With DFT-LDA, we obtain for a (100) slab of Ti2IrNiSi2 (space group Pmn2_1, #31) (t_film = 5.6 Å) a work function of 4.75 eV. Calculations on the (0001) surface of Cu3Sn (space group P63/mmc) (8.4 Å film) with BLYP (remark: doubtful: the k-mesh, or the interpolation on it, may be too coarse) yield a work function of 4.19 eV. With PBE+D3(BJ), we obtain for a sheet of Hf3VSe8 (space group C2/m) (1 layer) (remark: doubtful) a work function of 5.23 eV. Calculations on the (110) surface of NbFeZn2 (space group P4/mmm) (7.7 Å film) with GGA-PBE yield a work function of 4.19 eV. With r²SCAN, we obtain for the (010) surface of Ti2SiGe (space group C2/m) (7.3 Å film) a work function of 4.11 eV. With r²SCAN, we obtain for a (100) slab of HfNb3N4 (space group Imm2, #44) (t_film = 7.5 Å) a work function of 4.01 eV. With GGA-PBE, we obtain for the (100) surface of Re2SiGe (space group P21) (9.6 Å film) a work function of 4.49 eV. With GGA-PBEsol, we obtain for a (100) slab of TiNiGe (space group Pnma, #62) (t_film = 12.4 Å) a work function of 2.98 eV. With WC, we obtain for a (100) slab of Ni2B (space group I4/mcm, #140) (t_film = 7.4 Å) a work function of 4.47 eV. With GGA-PBE, we obtain for a (110) slab of rock-salt TiN (space group Fm-3m, #225) (t_film = 7.4 Å) a work function of 3.04 eV. In experiments on TiN (Fm-3m), the work function is 4.7 eV. With GGA-PBEsol, we obtain for a (100) slab of TiGeSb (roughly 7 Å in thickness, outermost Sb sites occupied by Lu) a work function of 3.36 eV. Calculations on a (110) slab of RuAl2 (space group I4/mmm, #139) (t_film = 8.8 Å) with SCAN yield a work function of 4.54 eV. With GGA-PBEsol, we obtain for a (001) slab of IrCoSi2 (space group P2_1, #4) (t_film = 4.6 Å) (remark: doubtful: the k-mesh, or the interpolation on it, may be too coarse) a work function of 4.79 eV. With r²SCAN, we obtain for an ultrathin sheet of Ca2CuO2Br2 a work function of 5.53 eV. With BLYP, we obtain for a (111) slab of alpha′-Ag3In (t_film = 9.8 Å) a work function of 4.07 eV. With r2SCAN+D3(BJ), we obtain for a (010) slab of monoclinic CuF2 (t_film = 9.3 Å) a work function of 7.36 eV. Calculations on the (010) surface of AgInBi (space group Imm2) (8.4 Å film) with GGA-PBEsol yield a work function of 4.04 eV. Calculations on the (110) surface of CoCuAl (space group F-43m) (9.7 Å film) with GGA-PBEsol yield a work function of 4.49 eV. Calculations on a (001) slab of MoP4 (space group C2/c, #15) (t_film = 8.1 Å) with GGA-PBE yield a work function of 4.79 eV. Calculations on the (100) surface of rutile VO2 (space group P42/mnm) (6.9 Å film) with GGA-PBE yield a work function of 5.75 eV. In the lab, VO2 (P21/c) shows a work function of 4.81 eV. Calculations on a (101) slab of Mn2B (space group I4/mcm, #140) (t_film = 4.8 Å) with BLYP (remark: doubtful) yield a work function of 4.01 eV. Calculations on the (010) surface of PtNiSi2 (space group Pmc21) (5.9 Å film) with r²SCAN yield a work function of 4.76 eV. Calculations on a (001) slab of monteponite (CdO) (t_film = 11.6 Å) with PW91 (remark: doubtful) yield a work function of 4.84 eV. With GGA-PBE, we obtain for the (100) surface of ZrSiS (space group P4/nmm) (12.4 Å film) a work function of 4.48 eV.